Simulation summary

## wurtzite GaN [P63mc], Er on Ga's site, neutral
DFT (r2SCAN) results
Er displacement from the ideal lattice site: 0.05 Å

## 4H-silicon carbide [P63mc], Er-on-C substitution, 4H structure, erbium shifted off the quasicubic carbon site to an interstitial-like position next to the vacancy, charge state +3
DFT (r2SCAN) results
Er displacement from the ideal lattice site: 1.03 Å

## zincblende indium monoarsenide, Er at the In position, charge-neutral
DFT (r2SCAN) results
Er displacement from the ideal lattice site: 0.01 Å